With mBEEF, we obtain for orthorhombic Al<sub>4</sub>La<sub>2</sub>SiSn<sub>3</sub> [Amm2] (remark: doubtful: the cell and its end members may not have kept one structure) a mixing energy relative to LaAl<sub>2</sub>Si<sub>2</sub> and LaAl<sub>2</sub>Sn<sub>2</sub> in the I4/mmm structure of 9.007 meV atom⁻¹.